1. zinc-blende BP (F-43m), (110) surface, 11.2 Å film: AM05 (remark: doubtful: it includes the strain energy of another functional's geometry) γ_surf 2.20 J/m^2
2. trigonal InGaSeTe (P3m1), two-dimensional crystal, 1 ML: r²SCAN (remark: doubtful) E_vac − E_CBM 4.03 eV
3. rhombohedral TiCrI6 (R3), two-dimensional crystal, 1 ML: r2SCAN+rVV10 net magnetization 0.50 μ_B/atom
4. hexagonal YCo4B (P6/mmm): PBEsol net magnetization 0.58 μ_B/atom; vs experiment: saturation moment per atom 0.442 μB (CeCo4B type, 4.2 K)
5. trigonal Si2CGe (P3m1), neutral C on the Si site (CSi) (next to 4 Ge), 32-atom supercell: PBE (remark: doubtful) average DOS within approximately ±0.4 eV of the Fermi level 0.173 states/eV per atom
6. TaNbP2 (Imm2), (010) surface, 10.0 Å film: PBEsol γ_surf 3.01 J/m^2
7. K (Fm-3m): r²SCAN average DOS within approximately ±0.4 eV of the Fermi level 0.770 states/eV per atom
8. (010)-oriented orthorhombic CoNiSi2 surface (Pmc2_1), thickness t = 11.5 Å: PBEsol mean nearest-neighbor separation 2.234 Å, distance between the top and bottom atomic planes of the slab 10.51 Å, shortest nearest-neighbor distance 2.189 Å
9. (010)-oriented monoclinic AgCuO2 surface (C2/m), thickness t = 4.2 Å: PBE mean nearest-neighbor separation 1.924 Å, distance between the top and bottom atomic planes of the slab 2.660 Å, shortest nearest-neighbor distance 1.865 Å
10. trigonal Hf3CN2 (P-3m1), substitutional B impurity at the N site (BN), x_B = 5.56%: PBEsol average DOS within approximately ±0.4 eV of the Fermi level 0.246 states/eV per atom
11. tetragonal KBi2 (I4_1/amd), substitutional Sr impurity at the K site (SrK), biaxial ε∥ = +3.6% on (001), 25% Sr: PBEsol+D3(BJ) (remark: doubtful) average DOS within approximately ±0.4 eV of the Fermi level 0.405 states/eV per atom
12. orthorhombic ZrTiSi2 (Pmc2_1), neutral Zr monovacancy (VZr), 32-atom supercell: PBE average DOS within approximately ±0.4 eV of the Fermi level 0.461 states/eV per atom
13. trigonal Hg2SSe (P3m1), substitutional Br impurity at the Se site (BrSe), substituted fraction x = 1/9: r²SCAN a 4.309 Å, lattice parameter c 7.052 Å, average distance from the dopant site to its 4 nearest neighbors 2.995 Å, per-atom volume change ΔV/V0 1.486 %
14. monoclinic Au5CuSn6 (C2/m): PBEsol shortest nearest-neighbor distance 2.599 Å
15. trigonal Cd2SSe (P3m1): PET-OMAD-S (machine-learned potential) cell volume per atom 26.4 A^3/atom
16. rhombohedral MgZrN2 (R-3m): PET-OMat-S (machine-learned potential) cell volume per atom 11.6 A^3/atom